Simulation summary

[r2SCAN] rhombohedral Y6MoO12 (space group R-3): Mo–O nearest-neighbor distance = 1.93 angstrom, Y–O nearest-neighbor distance = 2.18 angstrom
[r2SCAN] half-Heusler TbNiSb, (100)-oriented surface, terminated by a half-occupied layer of Ni over TbSb (remark: 4f levels left out): direction-averaged surface stress (tensile positive) = 0.0 N/m
[r2SCAN] gallium arsenide, C_As-Si_Ga complex: E_bind (C_As^{-} + Si_Ga^{+} -> (C_As-Si_Ga)^{0}, isolated defects minus complex) = 0.45 eV
[r2SCAN with HSE06 band edges] tetragonal CuGa2AsS2 (space group I-4m2), Mg_Cu: trap level E_t − E_v (0/+) = 1.15 eV, trap depth E_c − E_t (0/+) = 0.02 eV